Simulation summary

| Compound | System | Theory | Remark | Gain of s electrons in the atom's sphere (relative to the same atom without the defect) |
|---|---|---|---|---|
| amorphous InGaZnO4 with a low mass density of 5.53 g cm⁻³ | Zn atom (with a share of the trapped electrons; neighbours O at 1.95, 1.99 and 2.11 Å; nearest metal Zn at 2.52 Å; 2.46 Å from the defect) at an O vacancy holding one H (charge -1; as H on metal; the missing O was bonded to 1 Ga and 3 Zn; nearest metals Zn at 2.0 Å, Ga at 2.2 Å, Zn at 2.5 Å, Zn at 2.5 Å and Zn at 2.7 Å) | DFT-r2SCAN | a learned potential made the glass; it may ionize in a larger cell; metals trap two of the electrons, and in HSE06 such forms are almost never as stable as charge +1 | 0.08 |
| amorphous ternary oxide containing indium and zinc in a mole ratio of 1 to 1 | In atom (with a share of the trapped electrons; neighbours O at 2.13, 2.18, 2.18 and 2.45 Å; nearest metal In at 2.80 Å; 5.24 Å from the defect) at interstitial H (charge -1; as a hydroxyl; nearest metals In at 2.6 Å, In at 2.6 Å, Zn at 2.7 Å, In at 2.7 Å and Zn at 2.7 Å) | DFT-r2SCAN | a learned potential made the glass; the structure isn't a minimum in HSE06; it may ionize in a larger cell; metals trap two of the electrons, and in HSE06 such forms are almost never as stable as charge +1; includes a lasting rearrangement of the glass | 0.16 |